## AgNiY [Pmma]
r2SCAN results
mass density: 7.106 g/cm^3
mean nearest-neighbor separation: 2.614 Å
a: 4.041 Å
cell length b: 3.605 Å
lattice parameter c: 8.196 Å
average distance from the Ag site to its 3 nearest neighbors: 2.661 Å

## Bi₂Zr₃YLa₄Sb₂ [C2]
r2SCAN results
mass density: 7.380 g/cm^3
mean nearest-neighbor separation: 3.174 Å
a: 6.373 Å
cell length b: 17.50 Å
lattice parameter c: 6.374 Å
β angle of the conventional unit cell: 91.20 degrees

## TaZrLu₂N₄ [P2/m]
r2SCAN results
mass density: 11.61 g/cm^3
mean nearest-neighbor separation: 2.266 Å
a: 5.608 Å
cell length b: 3.237 Å
lattice parameter c: 5.662 Å
β angle of the conventional unit cell: 109.3 degrees

## MnRu₂ [P-3m1]
PBEsol results
remark: not the ground state
mass density: 10.91 g/cm^3
mean nearest-neighbor separation: 2.494 Å
a: 4.150 Å
lattice parameter c: 2.622 Å
average distance from the Ru site to its 8 nearest neighbors: 2.602 Å

## Li3NiO2 [P42/mnm]
r2SCAN results
mass density: 2.890 g/cm^3
mean nearest-neighbor separation: 1.891 Å
a: 4.932 Å
lattice parameter c: 5.268 Å
mean first-shell distance at the Li site: 2.097 Å

## A15 V3Ge [Pm-3n], +0.5% uniaxial strain along [110]
r2SCAN results
mass density: 7.040 g/cm^3
mean nearest-neighbor separation: 2.434 Å
shortest Ge–neighbor distance in the first coordination shell: 2.646 Å
largest Ge–ligand distance in the first coordination shell: 2.651 Å
mean lateral strain ε_lat: -0.202 %

## AgLiRb₂Br₂Cl₂ [Pmm2]
PBEsol results
mass density: 3.680 g/cm^3
mean nearest-neighbor separation: 2.740 Å
a: 4.401 Å
cell length b: 5.360 Å
lattice parameter c: 9.878 Å
average distance from the Rb site to its 14 nearest neighbors: 3.820 Å

## Co₈Nb [I4/mmm]
r2SCAN results
mass density: 9.067 g/cm^3
mean nearest-neighbor separation: 2.431 Å
a: 7.588 Å
lattice parameter c: 3.590 Å
average distance from the Nb site to its 12 nearest neighbors: 2.593 Å

## Ni₂Cu₂TiLa [P-3m1]
r2SCAN results
mass density: 7.215 g/cm^3
mean nearest-neighbor separation: 2.538 Å
a: 4.083 Å
lattice parameter c: 6.874 Å
average distance from the Ti site to its 12 nearest neighbors: 2.666 Å

## Y₃P₂Bi [P-3m1]
r2SCAN results
mass density: 5.844 g/cm^3
mean nearest-neighbor separation: 2.892 Å
a: 4.120 Å
lattice parameter c: 20.78 Å
average distance from the P site to its 6 nearest neighbors: 2.860 Å

## CrGeF4 [C2/c]
PBEsol results
remark: not the ground state
mass density: 4.000 g/cm^3
mean nearest-neighbor separation: 1.983 Å
a: 7.295 Å
cell length b: 11.14 Å
lattice parameter c: 5.342 Å
β angle of the conventional unit cell: 129.9 degrees

## Pb₇In₂ [P-31m]
r2SCAN results
mass density: 10.24 g/cm^3
mean nearest-neighbor separation: 3.482 Å
a: 6.049 Å
lattice parameter c: 8.596 Å
average distance from the Pb site to its 12 nearest neighbors: 3.501 Å

## IrAl₂ [I4₁/amd]
r2SCAN results
mass density: 8.776 g/cm^3
mean nearest-neighbor separation: 2.584 Å
a: 2.879 Å
lattice parameter c: 22.48 Å
average distance from the Ir site to its 12 nearest neighbors: 2.682 Å

## HgCu₂GeSe₃Te [Ama2]
r2SCAN results
mass density: 6.449 g/cm^3
mean nearest-neighbor separation: 2.461 Å
a: 8.338 Å
cell length b: 8.347 Å
lattice parameter c: 11.32 Å

## AlAg [Pm-3m]
r2SCAN results
mass density: 6.833 g/cm^3
mean nearest-neighbor separation: 2.771 Å
a: 3.200 Å
average distance from the Al site to its 8 nearest neighbors: 2.771 Å

## Mn₂RuV [P4/mmm]
PBEsol results
remark: not the ground state
mass density: 9.009 g/cm^3
mean nearest-neighbor separation: 2.515 Å
a: 3.557 Å
lattice parameter c: 3.816 Å
average distance from the Mn site to its 12 nearest neighbors: 2.577 Å

## Al5P2Bi3 [Imm2]
r2SCAN results
mass density: 5.110 g/cm^3
mean nearest-neighbor separation: 2.510 Å
a: 4.225 Å
cell length b: 21.36 Å
lattice parameter c: 5.931 Å
average distance from the Bi site to its 4 nearest neighbors: 2.709 Å

## CrCoNi6 [I4/mmm]
PBEsol results
mass density: 9.133 g/cm^3
mean nearest-neighbor separation: 2.447 Å
a: 4.920 Å
lattice parameter c: 13.91 Å
average distance from the Co site to its 12 nearest neighbors: 2.457 Å

## Ga₂Al₂Co₃Mn [P4/mmm], 25% unlike-species pairs, P4/mmm ordering
PBEsol results
mass density: 7.569 g/cm^3
mean nearest-neighbor separation: 2.461 Å
a: 2.813 Å
lattice parameter c: 23.57 Å

## ZnCu2SiTe3S [Pc]
r2SCAN results
mass density: 5.454 g/cm^3
mean nearest-neighbor separation: 2.373 Å
a: 6.763 Å
cell length b: 7.072 Å
lattice parameter c: 10.49 Å
β angle of the conventional unit cell: 129.6 degrees

## TiZnBr₆ [R-3]
r2SCAN results
mass density: 4.652 g/cm^3
mean nearest-neighbor separation: 2.533 Å
a: 6.468 Å
lattice parameter c: 17.52 Å
average distance from the Br site to its 2 nearest neighbors: 2.573 Å

## Pd₂EuSrAs₂ [Imm2]
PBEsol results
mass density: 7.551 g/cm^3
mean nearest-neighbor separation: 2.699 Å
a: 4.249 Å
cell length b: 16.91 Å
lattice parameter c: 7.375 Å
average distance from the Eu site to its 12 nearest neighbors: 3.231 Å

## CuS₂C₂O₆H₆ [P-1]
r2SCAN+D3(BJ) results
mass density: 2.241 g/cm^3
mean nearest-neighbor separation: 1.311 Å
a: 4.717 Å
cell length b: 4.868 Å
lattice parameter c: 9.572 Å
mean first-shell distance at the H site: 1.089 Å

## AuPd₃Lu [P1], 39% unlike-species pairs, P1 ordering
r2SCAN results
mass density: 13.48 g/cm^3
mean nearest-neighbor separation: 2.810 Å
a: 4.985 Å
cell length b: 5.007 Å
lattice parameter c: 7.638 Å

## BaRuO4 [I41/amd]
HSE06 results
mass density: 4.428 g/cm^3
mean nearest-neighbor separation: 1.918 Å
a: 8.009 Å
lattice parameter c: 7.071 Å
average distance from the Ba site to its 8 nearest neighbors: 2.759 Å

## CoMnV₆ [Amm2]
r2SCAN results
mass density: 7.117 g/cm^3
mean nearest-neighbor separation: 2.505 Å
a: 5.803 Å
cell length b: 5.805 Å
lattice parameter c: 17.43 Å

## TiNbCo5Ni [Pmm2]
r2SCAN results
remark: doubtful
mass density: 8.769 g/cm^3
mean nearest-neighbor separation: 2.516 Å
a: 3.617 Å
cell length b: 3.627 Å
lattice parameter c: 7.132 Å
average distance from the Ni site to its 12 nearest neighbors: 2.553 Å

## In₂Zn₂Au₂Sc₃ [Cm]
r2SCAN results
mass density: 8.476 g/cm^3
mean nearest-neighbor separation: 2.705 Å
a: 10.17 Å
cell length b: 4.539 Å
lattice parameter c: 8.600 Å
β angle of the conventional unit cell: 118.6 degrees

## CsSbSeTe [R3m]
HSE06 results
mass density: 5.348 g/cm^3
mean nearest-neighbor separation: 3.123 Å
a: 4.376 Å
lattice parameter c: 25.91 Å
average distance from the Cs site to its 6 nearest neighbors: 3.705 Å

## Au2GeO3 [Cc]
r2SCAN results
mass density: 9.271 g/cm^3
mean nearest-neighbor separation: 1.841 Å
a: 6.800 Å
cell length b: 11.09 Å
lattice parameter c: 5.336 Å
β angle of the conventional unit cell: 113.6 degrees

## NiLuC₂ [P4/nmm]
r2SCAN results
mass density: 9.849 g/cm^3
mean nearest-neighbor separation: 1.792 Å
a: 3.438 Å
lattice parameter c: 7.350 Å
average distance from the Lu site to its 5 nearest neighbors: 2.409 Å

## In₅BAlN₇ [R3m]
r2SCAN results
mass density: 7.635 g/cm^3
mean nearest-neighbor separation: 2.196 Å
a: 3.139 Å
lattice parameter c: 54.30 Å
average distance from the B site to its 6 nearest neighbors: 2.043 Å